{"compound": "YInN2", "space_group": "#115", "method": "GW (G₀W₀@PBE)", "calculated lowest direct band-gap energy E_dir [eV]": 2.192}